DFT results

Formula; System; Method; Remark; C_Q(⁷¹Ga) [MHz]
amorphous InGaZnO4 of low density (5.53 g/cm³); "Ga atom (bonded to 5 O; to 4 O without the defect; 2.38 Å from the defect) at interstitial H (charge -1; as a hydroxyl; nearest metals Ga at 2.4 Å, In at 2.8 Å, In at 2.8 Å, Ga at 2.9 Å and Zn at 2.9 Å)"; LAK on r2SCAN geometries; "such values missed their lab check; a learned potential made the glass; it may ionize in a larger cell; metals trap two of the electrons, and in HSE06 such forms are almost never as stable as charge +1; includes a lasting rearrangement of the glass"; 21.0